AgNO3 in R-3c (on the lattice of NaNO3) was studied in PBEsol+D3(BJ), where its computed VBM–CBM gap equals 1.51 eV.